Computed values

Compound, Case, Functional, Remark, Activation energy Ea [eV], E(TS) − E(adsorbed products) [eV]
amorphous SiO2 with a surface OH density of 4.1 nm⁻², "reaction O-H* + O-SiMe(OMe)2* → (O)2SiMe(OMe)* + MeOH (later ligand exchange; following O-H* + SiMe(OMe)3 → O-SiMe(OMe)2* + MeOH; the grafted Si is bonded to one O of the surface), simulation box cross-sectional area: 1.45 nm2", HSE06-D3(BJ)//r2SCAN+rVV10 with a ωB97M-V cluster correction, r2SCAN+rVV10 missed its lab check on barriers; one patch of a glass that a learned potential made, 1.39, 1.03